GGA-PBEsol predicts that a neutral Si antisite on the Ni site (Si_{Ni}) in SmNi2Si2 in I4/mmm (periodic cell with 25 atoms) has a mean outward relaxation of the nearest neighbours around the defect of 0.121 Å and a largest host-atom relaxation distance of 0.122 Å.

GGA-PBEsol gives a neutral Hf vacancy (4-fold site) in Hf3ZrMn2 in P4/mmm (24-atom cell) a mean outward relaxation of the nearest neighbours around the defect of 0.061 Å and a largest host-atom relaxation distance of 0.119 Å.

r²SCAN gives a neutral Co antisite on the Al site (Co_{Al}) (11-fold site) in TiCoAl5 in P4/mmm (periodic cell with 28 atoms) a mean outward relaxation of the nearest neighbours around the defect of -0.081 Å and a largest host-atom relaxation distance of 0.322 Å.

r²SCAN predicts that a neutral vacancy on the Si sublattice (V_{Si}) in TiSiC2 in P-4m2 (periodic cell with 32 atoms) has a mean outward relaxation of the nearest neighbours around the defect of 0.361 Å and a largest host-atom relaxation distance of 0.366 Å.

r²SCAN predicts that a neutral vacancy on the Cu sublattice (V_{Cu}) (next to 8 Au and 6 Cu) in MgAu5Cu4 in P4/mmm (periodic cell with 40 atoms) has a mean outward relaxation of the nearest neighbours around the defect of -0.036 Å and a largest host-atom relaxation distance of 0.105 Å.

r²SCAN predicts that a neutral vacancy on the Ge sublattice (V_{Ge}) (site 1 of 2) in SnGe2Si5 in Pmm2 (periodic cell with 32 atoms) has a mean outward relaxation of the nearest neighbours around the defect of -0.637 Å and a largest host-atom relaxation distance of 2.423 Å.

r²SCAN gives a neutral Pd antisite on the Bi site (Pd_{Bi}) (11-fold site) in Pd5Bi2 in P-1 (periodic cell with 28 atoms) a mean outward relaxation of the nearest neighbours around the defect of -0.058 Å and a largest host-atom relaxation distance of 0.133 Å.

HSE gives a neutral Y vacancy in Y2ZrO5 in C2/c (32-atom cell) a mean outward relaxation of the nearest neighbours around the defect of 0.315 Å and a largest host-atom relaxation distance of 0.889 Å.

r²SCAN gives a neutral Au antisite on the Ag site (Au_{Ag}) (next to 7 Ag, 2 Au and 2 Sn) in Au3Ag7Sn in P3m1 (periodic cell with 33 atoms) a mean outward relaxation of the nearest neighbours around the defect of 0.002 Å and a largest host-atom relaxation distance of 0.026 Å.

r²SCAN predicts that a neutral vacancy on the Ag sublattice (V_{Ag}) (site 1 of 2) in Ag2ZnAsS4 in I-4 (periodic cell with 32 atoms) has a mean outward relaxation of the nearest neighbours around the defect of -0.108 Å and a largest host-atom relaxation distance of 0.186 Å.

GGA-PBEsol predicts that a neutral Cl vacancy in Cs2UO2Cl4 in C2/m (36-atom cell) has a mean outward relaxation of the nearest neighbours around the defect of 0.214 Å and a largest host-atom relaxation distance of 0.412 Å.

r²SCAN gives a neutral vacancy on the Mg sublattice (V_{Mg}) in MgZnO2 in P6_3mc (periodic cell with 32 atoms) a mean outward relaxation of the nearest neighbours around the defect of 0.222 Å and a largest host-atom relaxation distance of 0.269 Å.

r²SCAN predicts that a neutral vacancy on the C sublattice (V_{C}) in Ti3GaC in Cmmm (periodic cell with 30 atoms) has a mean outward relaxation of the nearest neighbours around the defect of -0.036 Å and a largest host-atom relaxation distance of 0.119 Å.

r²SCAN gives a neutral Mg antisite on the Ca site (Mg_{Ca}) in CaMg2La in Fm-3m (periodic cell with 32 atoms) a mean outward relaxation of the nearest neighbours around the defect of -0.112 Å and a largest host-atom relaxation distance of 0.112 Å.

r²SCAN predicts that a neutral Au antisite on the Sc site (Au_{Sc}) in ScAu4Zn2Al in R-3m (periodic cell with 32 atoms) has a mean outward relaxation of the nearest neighbours around the defect of 0.015 Å and a largest host-atom relaxation distance of 0.152 Å.

HSE predicts that a neutral vacancy on the As sublattice (V_{As}) in Rb2AsP2 in Fmmm (periodic cell with 30 atoms) has a mean outward relaxation of the nearest neighbours around the defect of 0.229 Å and a largest host-atom relaxation distance of 0.255 Å.

r²SCAN predicts that a neutral Hf vacancy in CuBiHfS4 in Imma (28-atom cell) has a mean outward relaxation of the nearest neighbours around the defect of 0.074 Å and a largest host-atom relaxation distance of 0.310 Å.

r²SCAN gives a neutral Mo-on-Sn antisite (3-fold site) in MoSn3S4Te4 in Cm (24-atom cell) a mean outward relaxation of the nearest neighbours around the defect of -0.098 Å and a largest host-atom relaxation distance of 0.440 Å.

r²SCAN gives a neutral Ni-on-Si antisite (9-fold site) in Hf2ZrNi4Si4 in C2/m (33-atom cell) a mean outward relaxation of the nearest neighbours around the defect of -0.018 Å and a largest host-atom relaxation distance of 0.127 Å.

r²SCAN gives a neutral Al-on-As antisite (site 2 of 4) in Ga2Al3PAs4 in Imm2 (30-atom cell) a mean outward relaxation of the nearest neighbours around the defect of 0.070 Å and a largest host-atom relaxation distance of 0.132 Å.

r²SCAN gives a neutral vacancy on the C sublattice (V_{C}) (next to 3 Ni and 6 Ti) in TiNiC in P-62m (periodic cell with 27 atoms) a mean outward relaxation of the nearest neighbours around the defect of 0.042 Å and a largest host-atom relaxation distance of 0.134 Å.

HSE predicts that a neutral vacancy on the Tl sublattice (V_{Tl}) in Na2AgTlF6 in R3 (periodic cell with 40 atoms) has a mean outward relaxation of the nearest neighbours around the defect of 0.327 Å and a largest host-atom relaxation distance of 0.564 Å.

r²SCAN gives a neutral Ga vacancy (site 4 of 4) in Ga8NP7 in R3 (32-atom cell) (remark: doubtful: the result may have an error that comes from the set-up or the analysis) a mean outward relaxation of the nearest neighbours around the defect of 0.358 Å.

r²SCAN predicts that a neutral Ge vacancy (site 5 of 10) in SnGe10Si in Cm (36-atom cell) (remark: doubtful: a label or description may not fit the structure that was computed) has a mean outward relaxation of the nearest neighbours around the defect of -0.589 Å and a largest host-atom relaxation distance of 2.091 Å.

r²SCAN gives a neutral Al antisite on the Ga site (Al_{Ga}) (site 4 of 4) in Ga4Al4N7P in Pm (periodic cell with 32 atoms) a mean outward relaxation of the nearest neighbours around the defect of -0.046 Å and a largest host-atom relaxation distance of 0.053 Å.

r²SCAN gives a neutral Au vacancy in SrAuBi in P63/mmc (24-atom cell) a mean outward relaxation of the nearest neighbours around the defect of -0.174 Å and a largest host-atom relaxation distance of 0.174 Å.

HSE gives a neutral vacancy on the O sublattice (V_{O}) (site 5 of 7) in Mg2Zn5O7 in Cm (periodic cell with 28 atoms) a mean outward relaxation of the nearest neighbours around the defect of -0.152 Å and a largest host-atom relaxation distance of 0.167 Å.

HSE gives a neutral vacancy on the Cd sublattice (V_{Cd}) (site 1 of 3) in Cd3Zn2S4Te in Imm2 (periodic cell with 30 atoms) a mean outward relaxation of the nearest neighbours around the defect of -0.330 Å and a largest host-atom relaxation distance of 0.651 Å.

r²SCAN gives a neutral vacancy on the Pd sublattice (V_{Pd}) in CaPd2Ag4 in I4/mmm (periodic cell with 28 atoms) a mean outward relaxation of the nearest neighbours around the defect of -0.034 Å and a largest host-atom relaxation distance of 0.063 Å.

r²SCAN+D3(BJ) predicts that a neutral vacancy on the Pt sublattice (V_{Pt}) (site 2 of 2) in SnPt3Se8 in P-3m1 (periodic cell with 36 atoms) has a mean outward relaxation of the nearest neighbours around the defect of 0.069 Å and a largest host-atom relaxation distance of 0.289 Å.

r²SCAN predicts that a neutral vacancy on the Cr sublattice (V_{Cr}) in Ta5Cr in Cmmm (periodic cell with 24 atoms) has a mean outward relaxation of the nearest neighbours around the defect of -0.075 Å and a largest host-atom relaxation distance of 0.116 Å.

GGA-PBEsol predicts that a neutral Mn vacancy in NaCuMnSe2 in Cm (30-atom cell) has a mean outward relaxation of the nearest neighbours around the defect of -0.062 Å and a largest host-atom relaxation distance of 0.139 Å.